Calculated properties

When the N–N complex (N_i–N_i) in baddeleyite-type hafnium oxide (charge -1, spin 1/2, about Ci symmetry) is calculated with DD-PBE0 on HSE06 geometries, the net spin on all the Hf atoms is 0.20 electrons, the net spin on all the N atoms is 0.71 electrons and the net spin on all the O atoms is 0.09 electrons. When a La-for-Hf substitution (LaHf) in HZO (HfZrO4) in Pc (polar orthorhombic phase, Hf and Zr in alternate (001) planes, charge +1, spin 1, about C1 symmetry) is calculated with PBEsol on HSE06 geometries (remark: a lower, rearranged state exists; the defect's images may have set the spin's place), the net spin on all the Hf atoms is -0.03 electrons, the net spin on all the La atoms is 0.05 electrons, the net spin on all the O atoms is 2.00 electrons and the net spin on all the Zr atoms is -0.01 electrons.